Calculated properties

SnHf₃ (space group Pm3̄n) by PET-MAD-S 1.6 (machine-learned potential) => longitudinal wave velocity of the polycrystalline aggregate 3.535 km/s, transverse acoustic velocity v_T in polycrystalline form 1.807 km/s, Θ_D (elastic) 216.4 K
YRu4Si6 (space group I-42m) by rSCAN (remark: doubtful: it includes the strain energy of another functional's geometry) => heat of formation -0.6 eV per atom
InWCl₆ (space group F4̄3m) by HSE06 => electronic DOS in a window of about ±0.2 eV centered on the Fermi energy 0.974 states/eV per atom
ZnKSbBr₂Cl₄ (space group C2) by HSE06 (remark: doubtful) => hole eff. mass (directional harmonic avg.) 3.371 m₀
Mn2Al3Ga3 (space group C222), -1.2% biaxial strain in the (001) plane by r²SCAN => magnetization M 0.5 Bohr magnetons per atom
monoclinic Ga₂Se₃ by r²SCAN => hole eff. mass (directional harmonic avg.) 0.405 m₀
CoPt (space group P4/nmm) by EAM (force field) => incompressibility 218 GPa
Np (space group P4/nmm), +3.6% biaxial strain in the (001) plane by HSE06 => electronic DOS in a window of about ±0.2 eV centered on the Fermi energy 1.443 states/eV per atom, mean Fermi velocity ⟨v_F⟩ 2.587 10⁵ m/s, strain energy per atom 87.38 meV/atom, average in-plane normal stress (+ tensile, − compressive) 18.68 GPa